Within r2SCAN+U+rVV10, Sr3Co2O5(OH)2·2H2O (C2) is found to have a formation energy of -1.75 eV/atom.
AgCuFeO2ClF (P4/nmm) was studied in r2SCAN+U, where its density equals 5.25 g/cm³ and its energy above competing phases equals 110 meV/atom.
CuAsF5 (P-1) was studied in r2SCAN+rVV10, where its volume equals 14.4 Å³/atom.
Within r2SCAN+rVV10, at 300 K with vibrations, Ba2Ta4Se3S5 (Pm) is found to have a volume at 300 K with vibrations by r2SCAN of 22.88 Å³ per atom.